| Crystal | Symmetry | System | Functional | Remark | Result |
|---|---|---|---|---|---|
| Ba2CuZn | P63/mmc | (10-10) surface, 11.6 Å film | HSE | doubtful: the k-mesh, or the interpolation on it, may be too coarse | workfunction 2.54 eV |
| Co1 Fe1 Ta1 Ti1 | F-43m | neutral Ta vacancy (V_Ta), supercell size: 32 atoms | GGA-PBEsol | doubtful | net spin magnetic moment per cell 10.27 μB |
| Au15 Pt1 | P-6m2 | - | SG4 | - | density of states within about 0.4 eV of the Fermi energy 0.336 states/eV per atom |
| Al2 Cu1 Ni1 Pt2 | R3m | neutral H interstitial (H_i), supercell size: 24 atoms | r²SCAN | - | maximum change in position of a host atom 0.132 Å |